{"formula": "alpha-cristobalite SiO2 (101) surface carrying 4.9 × 10¹⁴ single silanols/cm²", "case": "band of the symmetric C-H stretch of CH3 bonded to C (3 modes per cell) at the reacting site after the step O-HfCl3* + tBuOH → O-HfCl2(OtBu)* + HCl (earlier: HfCl4 binds at O-H and loses Cl as HCl), 1.6 nm² cell", "xc": "rev-vdW-DF2", "remark": "such values missed their lab check in r2SCAN+rVV10; the product may have lower forms", "intensity-weighted average harmonic wavenumber [cm⁻¹]": 2936}